Calculated properties

r2SCAN+rVV10 run on InCl₃ adsorbed on single-layer MoS₂ without a substrate, non-dissociative adsorption, θ = 0.72 nm⁻² finished: shortest adsorbate–surface In–S distance = 2.76 Å, largest In-Cl bond length change upon adsorption = 0.028 Å